Computed values

Calculations on Al(dmap)(CH3)2 adsorbed on Al-terminated NiAl(100) (dmap: 1-dimethylamino-2-propoxide) with rev-vdW-DF2 (remark: some starts fell apart, so it may be short-lived) yield an intra-adsorbate Al–O bond length of 1.92 Å, an intra-adsorbate C–O bond length of 1.45 Å and a maximum C-N bond length within the adsorbate of 1.51 Å.